Formula	Space group	Case	Theory	Remark	Calculated band gap [eV]	expt.
InCuAl₂O₄	P6̄m2	at the lattice parameters of InCuGa₂O₄	DFT (PBE)	-	0.00	-
In4Te2SeS	P3m1	-0.5% uniaxial strain along [11-20]	hybrid DFT (HSE06)	doubtful: the step to a band edge, which was taken from another method's bands, may not hold here	0.58	-
disodium disilicate	P4/mmm	(100) in-plane biaxial strain of +1%, no out-of-plane cell relaxation	HSEsol	-	2.68	-
Pb2ZrSnO6	Pmm2	+1.5% uniaxial strain along [100]	mBJ	-	3.71	-
TaNbVN₃	P3m1	+1.2% biaxial strain parallel to (0001)	PW91	-	0.00	-
NbO2	C2/m	+1.5% biaxial strain in the (001) plane	WC	-	0.00	unstrained NbO2 (I41/a): band gap = 0.88 eV
aluminium nitride	-	-	hybrid DFT (HSE06)	-	5.54	band gap = 6.0 eV (wurtzite, 300 K)
Cd₃MgZn₂O₆	P31m	+1% strain applied along the [112̄0] axis	PBE0@PBE	-	2.47	-